At the r2SCAN ΔSCF level, an In atom (with a share of the trapped electrons; neighbours O at 2.06, 2.13, 2.29 and 2.40 Å; nearest metal In at 2.76 Å; 2.03 Å from the defect) at an O vacancy (charge 0; the missing O was bonded to 4 In; nearest metals In at 2.0 Å, In at 2.1 Å, In at 2.5 Å, In at 2.5 Å and Ga at 3.5 Å) in low-density a-InGaZnO4 model with ρ = 5.53 g·cm⁻³ (remark: not checked against measurements; a learned potential made the glass) shows an In 3d core-level binding energy shift relative to the In average in the defect-free film of -0.33 eV.

At the transition-state theory on HSE06-D3(BJ)//r2SCAN+rVV10 level, the etch step (*O)4Si + HF(g) → (*O)3SiF + *OH (HF breaking the Si-O back bond) on bare α-quartz SiO2(0001), closed by siloxane bridges (1.44 nm² cell) (remark: r2SCAN+rVV10 missed its lab check on barriers; a higher saddle may lie on the way) shows a log10 of the gas-surface reaction rate per open site in s⁻¹ at 1 Torr and 25 °C, gas phase as the initial state of -27.3, a log10 of the gas-surface reaction rate per open site in s⁻¹ at 1 Torr and 250 °C, gas phase as the initial state of -14.7, a log10 of the gas-surface reaction rate per open site in s⁻¹ at 1 Torr and 600 °C, gas phase as the initial state of -8.0, a lg(k/s⁻¹) at 25 °C, reactant already adsorbed of -21.5 and a lg(k/s⁻¹) at 250 °C, reactant already adsorbed of -7.6.